Calculated properties

monoclinic ZrTi₃V₂C₆ in C2/m, monoclinic by GAM (remark: doubtful: it includes the strain energy of another functional's geometry) → enthalpy of formation -0.1 eV/atom
MnCo2Ge in Fm-3m, Cr substituting for Co, 1 in 16 by MACE-MPA-0 (machine-learned potential) → substitution energy E_sub 0.4 eV
orthorhombic BaSr₂O₃(100) in Immm, orthorhombic, slab thickness = 3.7 Å by HSE06 → EA 1.0 eV
monoclinic MgCdSSe in Cm, monoclinic, Cu substitutional on Mg (next to 1 S and 3 Se), site fraction 1/8 by PBEsol (remark: doubtful: the moment doesn't fit the electron count, so bands are partly filled on this k-mesh) → cell spin magnetic moment 0.555 μ_B, largest on-site spin moment 0.183 μ_B
ScPt₂In, (110)-cut slab, approximately 9 Å thick by HSE06 → average DOS within approximately ±0.2 eV of the Fermi level 0.286 states/eV per atom
ferroelectric LiNbO3 in R3c, Au substituting for Li, 1 in 8 by r²SCAN → lattice parameter a 5.209 Å, c lattice constant 13.93 Å, mean dopant–neighbour distance over the 6 closest atoms 2.551 Å, change in average atomic volume 3.168 %
orthorhombic La₂SSe₂ in Cmcm, orthorhombic by r²SCAN → enthalpy of formation -2.4 eV/atom
trigonal MnNiS₂O₈ in P-3m1, trigonal by r²SCAN → net spin moment 0.6 μB per atom
tetragonal Ca₂Pt₃PdAl₄ in P-4m2, tetragonal, Au substitutional on Pt (4-fold site), site fraction 1/12 by PBEsol → average DOS within approximately ±0.4 eV of the Fermi level 0.504 states/eV per atom
Nb3NiSe6 in P6322, Co substituting for Ni, 1 in 4 by PBEsol+DMFT (remark: not the ground state) → largest long-lived d-shell local moment in the paramagnetic state 1.556 μ_B, largest instantaneous d-shell magnetic moment 1.847 μ_B
cubic TiVCoAl in F-43m, cubic by LDA (remark: doubtful: it includes the strain energy of another functional's geometry) → enthalpy of formation -0.3 eV/atom
tetragonal PtPd₉Sn₂ in P4/mmm, tetragonal by OFR2 → average DOS within approximately ±0.4 eV of the Fermi level 0.918 states/eV per atom
triclinic Ba₈Zn₃HgAs₂P₆ in P1, triclinic by r²SCAN (remark: doubtful: it includes the strain energy of another functional's geometry) → ΔE_mix vs. P1 Ba₄Hg₂AsP₃ and P1 Ba₄Zn₂AsP₃ 3.637 meV per atom
Ta2MnFe in Fm-3m by r2SCAN+SOC → average DOS within approximately ±0.2 eV of the Fermi level 0.619 states/eV per atom, largest on-site spin moment 1.553 μ_B, largest single-atom μ_orb (magnitude) 0.041 μ_B
trigonal MgI₂ in P3m1, trigonal, two-dimensional crystal, number of layers: 4 by r2SCAN+D3(BJ) → calculated minimum direct energy gap 4.546 eV
Zn4STe3 in P1, neutral Te vacancy (site 1 of 3), 32-atom cell, from the pure elements by HSE06 → ΔEf 3.1 eV
tetragonal BaCa₃Pd in I4mm, tetragonal, neutral vacancy on the Ca sublattice (5-fold site), vs. pure elements, 25 atoms/cell by MACE-MPA-0 (machine-learned potential) → ΔEf 0.7 eV
orthorhombic KNaPdSe₂(110) in Cmc2₁, orthorhombic, slab thickness = 10.7 Å by PBEsol → average distance from each atom to its closest neighbor 2.677 Å, extent of the slab's atomic coordinates along the surface normal 9.777 Å, minimum interatomic distance 2.356 Å
orthorhombic Cd₄SSeTe₂ in Amm2, orthorhombic by PBEsol → enthalpy of formation -0.5 eV/atom
Ir4CuAl5 in P4/mmm, (110) surface, 6.3 Å film by r²SCAN → WF 5.0 eV
cubic V₆WSi in Pm-3, cubic, Ti substitutional on vanadium, site fraction 1/24 by r2SCAN+SOC → substitution energy E_sub 0.2 eV
rhombohedral Pt₄CuSe₈ in R-3m, rhombohedral, S substitutional on Se (3-fold site), site fraction 1/16 by HSE06 → substitution energy E_sub 0.1 eV
cubic LaYIrZn in F-43m, cubic by r²SCAN → average DOS within approximately ±0.4 eV of the Fermi level 0.536 states/eV per atom
tetragonal V₅Se₄ in I4/m, tetragonal, Rh substitutional on vanadium (12-fold site), site fraction 1/15 by r2SCAN-L → average DOS within approximately ±0.4 eV of the Fermi level 0.878 states/eV per atom
Cu2ZrSSeTe in C2/m, (001) surface, 21.1 Å film by r2SCAN+rVV10 (remark: doubtful: it includes the strain energy of another functional's geometry) → γ_surf 0.5 J/m^2
monoclinic Ga₃AlN₃As in Cm, monoclinic, neutral N on the As site, vs. pure elements, 32 atoms/cell by r²SCAN → ΔEf -2.2 eV
La2Ni4GeSb3 in P-4m2, Bi substituting for Sb (4-fold site), 1 in 12 by PBEsol → average DOS within approximately ±0.4 eV of the Fermi level 0.537 states/eV per atom
Ta2WGe6 in C222, (001) surface, 6.7 Å film by PBEsol → γ_surf 1.9 J/m^2
monoclinic TiTaO₄(010) in P2/c, monoclinic, slab thickness = 11.3 Å by r²SCAN → average distance from each atom to its closest neighbor 1.918 Å, extent of the slab's atomic coordinates along the surface normal 10.04 Å, minimum interatomic distance 1.858 Å
orthorhombic Pt₃Ni(110) in Pmmm, orthorhombic, slab thickness = 4.4 Å by HSE06 (remark: doubtful) → spin polarisation near the Fermi level -19.47 %
triclinic Li₃VOF₅ in P1, triclinic, neutral vacancy on the F sublattice (site 3 of 5), 30-atom simulation cell by DD-RSH-CAM → calculated energy gap between occupied and unoccupied states 4.519 eV, cell spin magnetic moment 4 μ_B, largest on-site spin moment 1.528 μ_B
tetragonal Fe₄Pd₄Ni(110) in I4/mmm, tetragonal, slab thickness = 11.4 Å by HSE06 (remark: doubtful: it includes the strain energy of another functional's geometry) → γ_surf 1.4 J/m^2